[hybrid DFT (HSE06)] cubic NbRbO3: calculated minimum vertical gap between the valence and conduction bands = 3.28 eV, density = 5.77 g/cc, energy relative to competing phases = 107 meV/atom